HSE06+D3(BJ) run on an O vacancy with 2 N in place of 2 O beside it near the interface of amorphous HfO2 on monolayer WS2, 1.1 Å into the amorphous HfO2 from interface 1 (remark: one site in one model; a metastable level; involves a charge at which two N have bonded as N2 or its anion; a nearby site is lower; a lower state of another sort isn't counted; the defect moves or rebonds away from this site; includes a wider rearrangement of the stack; this method missed its lab check) finished: E_t − E_V (+5/+4, ML WS₂) = 1.62 eV, E_t − E_V (+4/+3, ML WS₂) = 2.01 eV